Calculated properties

SiYZn [P6_3/mmc] by r2SCAN => interband imaginary permittivity ε″ at 0.5 eV 8.0, interband imaginary permittivity ε″ at 0.75 eV 5.9, interband imaginary permittivity ε″ at 1 eV 5.9, interband imaginary permittivity ε″ at 1.25 eV 9.5, interband imaginary permittivity ε″ at 1.5 eV 13, interband imaginary permittivity ε″ at 2 eV 16
Ni2Sc2Y [P4/mbm] by r2SCAN => interband imaginary permittivity ε″ at 0.5 eV 88, interband imaginary permittivity ε″ at 0.75 eV 41, interband imaginary permittivity ε″ at 1 eV 34, interband imaginary permittivity ε″ at 1.25 eV 30, interband imaginary permittivity ε″ at 1.5 eV 31, interband imaginary permittivity ε″ at 2 eV 18